InGaZnO₄ in a low-density amorphous state at 5.53 g/cm³, Ga atom (bonded to 4 O; 3.70 Å from the defect) at interstitial H (charge +1; as a hydroxyl; nearest metals Zn at 2.4 Å, Zn at 2.4 Å, Zn at 2.4 Å, Ga at 2.4 Å and In at 2.7 Å) by HSE06 on r²SCAN geometries (remark: such values missed their lab check; a learned potential made the glass) -> ⁷¹Ga quadrupole coupling constant (C_Q) 25.5 MHz